| formula | symmetry | case | functional | remark | result |
|---|---|---|---|---|---|
| Be₁₇Ta₂ | #166 | neutral beryllium monovacancy (VBe) (10-fold site), 38-atom cell | r2SCAN | - | mean outward shift of the defect site's first shell of neighbours -0.024 Å; largest shift of a host atom 0.052 Å |
| La₄O₇Rh | #12 | neutral oxygen monovacancy (VO) (site 3 of 4), 36-atom cell | r2SCAN | - | density of states within about 0.4 eV of the Fermi level 0.158 states/eV per atom |
| Sn4Ge4Se5Te3 | Pm | sheet, 1 layer | rev-vdW-DF2 | doubtful: the cells may differ in a second way, such as a distortion that only some of them made, so their differences needn't come from the stated change | hole mass (harmonic mean over directions) 0.141 m_e |
| AuCoO₂ | #166 | - | EV93 | - | computed smallest direct gap 0.881 eV |
| ordered SrMo₀.₅W₀.₅O₄ | #119 | - | MACE-MPA-0 (machine-learned potential) | - | transverse speed of sound in a polycrystal 2.110 km/s; elastic Debye temperature 271.4 K |
| C14 Laves phase Co₂Ta | - | zinc at the cobalt position (ZnCo) (site 1 of 2), 1 in 24 | r2SCAN+rVV10 | doubtful: it includes the strain energy of another functional's geometry | substitution energy 0.16 eV |
| AlCs₂F₅ | #123 | gallium at the aluminum position (GaAl), 1 in 4 | HSE06 | - | computed widest gap near the Fermi level 7.668 eV; computed gap between filled and empty levels 7.668 eV |
| 2H-S₂Sn | - | iridium at the tin position (IrSn), 1 in 9 | r2SCAN+rVV10 | - | lattice constant a 3.659 Å; lattice constant c 5.779 Å; mean distance from the doped site to its 6 nearest neighbours 2.379 Å; change in volume per atom -3.236 % |
| C₈Mo₂Si₃Ti₃ | #156 | - | mBEEF | - | density of states within about 0.4 eV of the Fermi level 0.322 states/eV per atom |
| TiMo3 | Cmmm | - | r2SCAN | doubtful: the average over energy may be far from the value at the Fermi level itself, and can even change the other way | density of states within about 0.4 eV of the Fermi level 0.812 states/eV per atom |
| Y3PSb2 | I4/mmm | (100) surface, 8.4 Å film | LDA | doubtful: it includes the strain energy of another functional's geometry | surface energy 1.24 J/m2 |
| ordered Rb₀.₅Na₀.₅MgP | #99 | neutral sodium monovacancy (VNa), 24-atom cell | PBEsol | doubtful: the moment doesn't fit the electron count, so bands are partly filled on this k-mesh | computed widest gap near the Fermi level 1.320 eV; computed gap between filled and empty levels 0.000 eV |
| TiNi12 | I4/mmm | Co substituting for Ni (12-fold site), 1 in 24 | PBEsol | - | density of states within about 0.4 eV of the Fermi level 1.544 states/eV per atom; spin polarisation near the Fermi level -41.39 %; net spin moment of the cell 10.54 μB; largest spin moment on one atom 1.645 μB |
| Mo₆NbTi | #123 | neutral molybdenum-on-niobium antisite (MoNb), 32-atom cell | r2SCAN | - | density of states within about 0.4 eV of the Fermi level 0.601 states/eV per atom |
| WFeCo2 | P4/mmm | Mo substituting for W, 1 in 8 | r2SCAN | - | lattice constant a 3.529 Å; lattice constant c 3.622 Å; mean distance from the doped site to its 12 nearest neighbours 2.515 Å; change in volume per atom -0.072 % |
| AgInMg₂Se₄ | #121 | - | N12 | - | computed band gap 1.28 eV |
| Mg4YPt2 | P42/mnm | Ag substituting for Mg, 1 in 32 | HSE06 | - | density of states within about 0.4 eV of the Fermi level 0.417 states/eV per atom |
| ordered Mg₀.₂₅Hg₀.₅Zn₀.₂₅Te | #160 | - | PET-MAD-S 1.6 (machine-learned potential) | without LO-TO splitting | top optical phonon 269 cm-1 |
| AcN₄VZn₂ | #121 | (100) slab, 5.3 Å film | HSE06 | - | electron affinity 3.80 eV |
| SnPtS2Se2 | Cm | sheet, 2 layers | HSE06+D3 | - | computed band gap 1.30 eV |
| CuMgSe₄Zn₂ | #121 | (100) slab, 8.4 Å film | r2SCAN | - | surface energy 0.91 J/m2 |
| ordered In₀.₁₂₅Ga₀.₈₇₅P | #119 | arsenic at the phosphorus position (AsP) (next to 4 Ga), 1 in 16 | HSE06 | - | computed widest gap near the Fermi level 2.127 eV; computed gap between filled and empty levels 2.127 eV |
| RbCN5O2 | P1 | Na substituting for Rb, 1 in 4 | HSE06 | doubtful: it includes the strain energy of another functional's geometry | substitution energy 0.67 eV |
| Zn5Cd3Te8 | P1 | - | PBEsol | - | density 4.909 g/cm³; mean distance to the nearest neighbour 2.641 Å; lattice constant a 8.245 Å; lattice constant b 8.485 Å; lattice constant c 8.746 Å; mean distance from Zn to its 4 nearest neighbours 2.658 Å |
| ordered MgZr₀.₅Ti₀.₅O₃ | #99 | vanadium at the titanium position, 1 in 4 | DD-RSH-CAM | - | computed gap between filled and empty levels 7.365 eV; net spin moment of the cell 1 μB; largest spin moment on one atom 0.837 μB |
| CuInSn | #131 | (101) slab, 3.6 Å film | HSE06 | - | work function 4.16 eV |
| CsH4AlO2F4 | C2/c | neutral Al interstitial, 24-atom cell | MS1 | - | net spin moment of the cell 1 μB |
| Ga₃Ti₂ | #83 | (100) slab, 9.3 Å film | HSE06 | - | computed band gap 0.00 eV |
| H₄PtSr | #71 | neutral platinum monovacancy (VPt), 36-atom cell, from the pure elements | PET-OMat-S (machine-learned potential) | - | defect formation energy 2.09 eV |
| Al₅Mo | #167 | silver at the molybdenum position (AgMo), 12.5% Ag | HSE06 | - | density of states within about 0.4 eV of the Fermi level 0.247 states/eV per atom |
| orthorhombic LaO₃Y | - | lutetium at the lanthanum position (LuLa), 1 in 8 | PBEsol | - | lattice constant a 6.019 Å; lattice constant b 8.454 Å; lattice constant c 5.808 Å; mean distance from the doped site to its 6 nearest neighbours 2.355 Å; change in volume per atom -1.179 % |
| BiC₂Sb₃Y₈ | #38 | - | r2SCAN+SOC | doubtful: it includes the strain energy of another functional's geometry | energy of mixing from Y4CSb2 and Y4CBi2 in the I4/mmm structure 0.932 meV/atom |